Computed values

formula & space group & method & remark & formation energy referenced to the R-3 phases of La$_3$BiO$_6$ and La$_3$AsO$_6$ [meV/atom] \\
\hline
La6BiAsO12 & R-3 & SCAN+rVV10 & doubtful: the cell and its end members may not have kept one structure & -19.88 \\